CaNiGe3 (I4mm)
functional: r²SCAN
mean interband ε2 from 800 to 2500 nm: 36

In3CoTi12 (P4/mmm)
functional: r²SCAN
formation energy: -0.1 eV per atom

Ta2CTeSe (P3m1)
functional: r2SCAN+rVV10
remark: metallic, and in good metals electrons carry most of the heat
bulk over shear modulus: 1.39
longitudinal sound speed: 3.59 km/s
transverse sound speed: 2.18 km/s
mean sound speed: 2.41 km/s
Debye temperature: 271 K
minimum lattice thermal conductivity: 0.63 W/(m K)

Fe2Ge3O8 (C2/m)
functional: r2SCAN+U
elastic constant (C46): -10.6 GPa